Computed values

When a (1 0 0)-oriented YCu₂Ga₂ surface in P4/nmm (d_slab = 8.1 Å) is calculated with DFT-HSE06, the calculated VBM–CBM gap is 0.00 eV.
We ran TPSSh on Zn2HgBiI3 in Pm and found that its calculated VBM–CBM gap is 1.06 eV.